Computed values

At the DFT (r2SCAN) level, Si_C (next to 1 Al) in Al3C4Y5 in No. 127 (substituted fraction x = 1/16) shows a substitution energy E_sub of 2.00 eV.

At the SevenNet-l3i5 (machine-learned potential) level, neutral Vac_Ta (site 2 of 2) in MoP3TaW in No. 25 (pure-element reservoirs, 48-atom supercell) shows a formation energy E_f of 2.22 eV.

At the rVV10 level, CoI3 in No. 148 (remark: doubtful) shows a hole effective mass mh* harmonically averaged over directions of 2.785 m_0.

According to HISS, CoHf5Ru4 in No. 123 has a density of states within about 0.2 eV of the Fermi energy of 0.182 states/eV per atom.